crystal	symmetry	method	d_NN(Ge–Ge) [angstrom]	NN Ba–Ge separation [angstrom]
BaGe2	P4332	r2SCAN	2.56	3.43